Task: estimate the the study of adsorption in BEEF-vdW (on RPBE's structures) result for the Cu3AsTe4(111) surface (space group P-43m).
Answer: BEEF-vdW error estimate for E_ads(H) 0.07 eV, σ(E_ads) of CO from the BEEF-vdW ensemble 0.13 eV and BEEF-vdW ensemble uncertainty in the adsorption energy difference between H and CO 0.14 eV

Task: estimate the the study of adsorption in BEEF-vdW (on RPBE's structures) result for the (001) surface of MgAlSi (space group Pnma).
Answer: BEEF-vdW error estimate for E_ads(H) 0.13 eV, BEEF-vdW error estimate for E_ads(S) 0.23 eV and σ_BEEF-vdW(ΔE_ads(H) − ΔE_ads(S)) 0.18 eV

Task: estimate the the study of adsorption in BEEF-vdW (on RPBE's structures) result for the NiLi2Si(0001) surface (space group P6_3/mmc) (slab: large).
Answer: BEEF-vdW error estimate for E_ads(H) 0.11 eV, σ(E_ads) of CO from the BEEF-vdW ensemble 0.14 eV and BEEF-vdW ensemble uncertainty in the adsorption energy difference between H and CO 0.09 eV

Task: estimate the the study of adsorption in BEEF-vdW (on RPBE's structures) result for the Co21Ge2B6(111) surface (space group Fm-3m).
Answer: BEEF-vdW error estimate for E_ads(H) 0.09 eV, BEEF-vdW error estimate for E_ads(S) 0.29 eV and σ_BEEF-vdW(ΔE_ads(H) − ΔE_ads(S)) 0.22 eV

Task: estimate the the study of adsorption in BEEF-vdW (on RPBE's structures) result for the Ti3O4(100) surface (space group I4/mmm) (slab: large).
Answer: BEEF-vdW error estimate for E_ads(H) 0.15 eV

Q: What does the study of adsorption in BEEF-vdW (on RPBE's structures) give for the Zr3CAs(010) surface (space group Cmcm) (slab: large)?
A: The BEEF-vdW error estimate for E_ads(H) is 0.10 eV.

Q: What does the study of adsorption in BEEF-vdW (on RPBE's structures) give for the CdCu2GeTe4(001) surface (space group I-42m)?
A: The BEEF-vdW error estimate for E_ads(H) is 0.16 eV.

Task: estimate the the study of adsorption in BEEF-vdW (on RPBE's structures) result for the (100) surface of spinel CuRh2S4 (space group Fd-3m).
Answer: BEEF-vdW error estimate for E_ads(H) 0.11 eV, BEEF-vdW error estimate for E_ads(S) 0.09 eV and σ_BEEF-vdW(ΔE_ads(H) − ΔE_ads(S)) 0.11 eV

Q: What does the study of adsorption in BEEF-vdW (on RPBE's structures) give for the B1 NbC(100) surface?
A: The BEEF-vdW error estimate for E_ads(H) is 0.09 eV, the BEEF-vdW error estimate for E_ads(N) is 0.12 eV and the σ_BEEF-vdW(ΔE_ads(H) − ΔE_ads(N)) is 0.07 eV.

Task: estimate the the study of adsorption in BEEF-vdW (on RPBE's structures) result for the Ta2Se(001) surface (space group P4/nmm).
Answer: BEEF-vdW error estimate for E_ads(H) 0.09 eV

Task: estimate the the study of adsorption in BEEF-vdW (on RPBE's structures) result for the BiZr3(110) surface (space group I-4).
Answer: BEEF-vdW error estimate for E_ads(H) 0.06 eV

Task: estimate the the study of adsorption in BEEF-vdW (on RPBE's structures) result for the (001) surface of V3Cr2 (space group I4/mmm).
Answer: BEEF-vdW error estimate for E_ads(H) 0.09 eV

Task: estimate the the study of adsorption in BEEF-vdW (on RPBE's structures) result for the Ta9Rh2S6(10-10) surface (space group P-62m).
Answer: BEEF-vdW error estimate for E_ads(H) 0.10 eV

Task: estimate the the study of adsorption in BEEF-vdW (on RPBE's structures) result for the IrTaSi(210) surface (space group Pnma).
Answer: BEEF-vdW error estimate for E_ads(H) 0.07 eV

Task: estimate the the study of adsorption in BEEF-vdW (on RPBE's structures) result for the InTi2N(10-10) surface (space group P6_3/mmc).
Answer: BEEF-vdW error estimate for E_ads(H) 0.11 eV

Q: What does the study of adsorption in BEEF-vdW (on RPBE's structures) give for the Ga7Ni3(111) surface (space group Im-3m)?
A: The BEEF-vdW error estimate for E_ads(H) is 0.09 eV, the σ(E_ads) of CO from the BEEF-vdW ensemble is 0.11 eV and the BEEF-vdW ensemble uncertainty in the adsorption energy difference between H and CO is 0.09 eV.

Task: estimate the the study of adsorption in BEEF-vdW (on RPBE's structures) result for the GaZr6C4(001) surface (space group Cmcm).
Answer: BEEF-vdW error estimate for E_ads(H) 0.11 eV

Task: estimate the the study of adsorption in BEEF-vdW (on RPBE's structures) result for the (31-1) surface of Zr2Ti2N3 (space group C2/m).
Answer: BEEF-vdW error estimate for E_ads(H) 0.15 eV

Task: estimate the the study of adsorption in BEEF-vdW (on RPBE's structures) result for the SnCu8(301) surface (space group I4/mmm) (slab: large).
Answer: BEEF-vdW error estimate for E_ads(H) 0.09 eV

Q: What does the study of adsorption in BEEF-vdW (on RPBE's structures) give for the (110) surface of TcSi (space group P213)?
A: The BEEF-vdW error estimate for E_ads(H) is 0.08 eV, the σ(E_ads) of CO from the BEEF-vdW ensemble is 0.13 eV and the BEEF-vdW ensemble uncertainty in the adsorption energy difference between H and CO is 0.08 eV.

Q: What does the study of adsorption in BEEF-vdW (on RPBE's structures) give for the Fe6NaGe6(0001) surface (space group P6/mmm) (slab: large)?
A: The BEEF-vdW error estimate for E_ads(H) is 0.05 eV, the BEEF-vdW error estimate for E_ads(N) is 0.23 eV and the σ_BEEF-vdW(ΔE_ads(H) − ΔE_ads(N)) is 0.21 eV.

Task: estimate the the study of adsorption in BEEF-vdW (on RPBE's structures) result for the (100) surface of Fe3Co4Al (space group P4/mmm).
Answer: BEEF-vdW error estimate for E_ads(H) 0.08 eV, BEEF-vdW error estimate for E_ads(S) 0.17 eV and σ_BEEF-vdW(ΔE_ads(H) − ΔE_ads(S)) 0.15 eV

Task: estimate the the study of adsorption in BEEF-vdW (on RPBE's structures) result for the (001) surface of ZrTiMo (space group I4mm) (slab: large).
Answer: BEEF-vdW error estimate for E_ads(H) 0.05 eV

Task: estimate the the study of adsorption in BEEF-vdW (on RPBE's structures) result for the Zr3ON(131) surface (space group C2/m) (slab: large).
Answer: BEEF-vdW error estimate for E_ads(H) 0.12 eV